[r²SCAN] Al6Rh8CsTe2 (P4/mmm): E_form = -1.0 eV atom⁻¹
[r²SCAN] Ni7Ra7LiKC16 (Pm): E_form = 0.0 eV atom⁻¹
[HSE] CrVO4-type gallium phosphate: E_form = -2.2 eV atom⁻¹ [experiment: GaPO4 (trigonal, P3121): formation enthalpy = -1413 kJ/mol]
[r²SCAN] Cr2VB4 (Immm): E_form = -0.6 eV atom⁻¹
[r²SCAN] iridium (P6_3/mmc): E_form = 0.0 eV atom⁻¹
[r²SCAN] Zr8C5O4 (P21/m): E_form = -1.9 eV atom⁻¹
[r²SCAN] Cr2PdO6 (Cmmm): E_form = -1.6 eV atom⁻¹
[r²SCAN] GaMnFe2 (P4/nmm): E_form = 0.0 eV atom⁻¹
[r2SCAN+rVV10] Sc3CsSb2Te2 (R-3m): E_form = -1.3 eV atom⁻¹
[r2SCAN+rVV10] Mg5Cd3Hf3SnO16 (P1): E_form = -2.8 eV atom⁻¹
[r²SCAN] copper(I) perrhenate (Fd-3m): E_form = -1.4 eV atom⁻¹
[r²SCAN] AlGa6Zn2Ni9 (R-3): E_form = -0.4 eV atom⁻¹
[r²SCAN] TiZrSr2O6 (P2_1/c): E_form = -3.5 eV atom⁻¹
[r²SCAN] Al44GaThSi14 (P4/m): E_form = 0.1 eV atom⁻¹
[r²SCAN] Fe5Si (P-3m1): E_form = -0.2 eV atom⁻¹
[r²SCAN] Gd2RbCsO4 (Pmmn): E_form = -2.8 eV atom⁻¹
[r2SCAN+rVV10] GdTeBr (Pnma): E_form = -1.8 eV atom⁻¹
[r2SCAN+rVV10] B1 magnesium oxide: E_form = -3.0 eV atom⁻¹ [experiment: formation enthalpy = -603 kJ/mol (from combustion enthalpy of the element)]
[HSE] InScBi2Y4S12 (C2/c): E_form = -1.6 eV atom⁻¹
[GGA-PBEsol] SnErTe (P4/nmm): E_form = -1.0 eV atom⁻¹
[r2SCANh] RuZrGa14Bi8O36 (P2): E_form = -1.9 eV atom⁻¹
[HSE] CuNd2CsSe3S (Cmcm): E_form = -1.8 eV atom⁻¹
[r2SCAN+D4] Fr3SbTe3 (Pnma): E_form = -0.9 eV atom⁻¹
[r2SCAN+rVV10] Ta6Sr4Cs7O20 (I4/mmm): E_form = -2.8 eV atom⁻¹